Computed values

DFT (r2SCAN) predicts that PbGa2 [I4/mmm] (remark: doubtful) has a mean Fermi velocity of 13.04 10⁵ m/s.

DFT (PBEsol) gives TiIr [Pm-3m] (at 8 GPa) (remark: doubtful) a mean Fermi velocity of 3.024 10⁵ m/s.

PBEsol+SOC predicts that TiMo [Fd-3m] (remark: doubtful) has a mean Fermi velocity of 3.771 10⁵ m/s.

DFT (r2SCAN) gives MgBi [P63/mmc] a mean Fermi velocity of 7.158 10⁵ m/s.